{"compound": "AlMg", "space_group": "P4/mmm", "method": "r²SCAN", "Im ε_inter at ħω = 0.5 eV": 7.6, "Im ε_inter at ħω = 0.75 eV": 5.7, "Im ε_inter at ħω = 1 eV": 13, "Im ε_inter at ħω = 1.25 eV": 24, "Im ε_inter at ħω = 1.5 eV": 45, "Im ε_inter at ħω = 2 eV": 38}
{"compound": "AgMg₄As₃O₁₂", "space_group": "I-42d", "method": "r2SCAN shifted to the HSE06 gap", "refractive index in the long-wavelength limit": 1.76, "electronic contribution to the dielectric constant": 3.08, "index of refraction at 589 nm": 1.78, "birefringence Δn at long wavelengths": 0.034, "optical anisotropy Δn (589 nm)": 0.036, "Abbe value": 53}
{"compound": "Zr₅GaS₈", "space_group": "C2/m", "method": "r²SCAN", "density of states at the Fermi energy [per eV per atom]": 0.55}
{"compound": "Au₃Pd₄Sb₂", "space_group": "C2/m", "method": "r²SCAN", "mean atoms-in-molecules (AIM) charge on Pd [e]": -0.15, "mean atoms-in-molecules (AIM) charge on Au [e]": -0.21, "mean atoms-in-molecules (AIM) charge on Sb [e]": 0.61}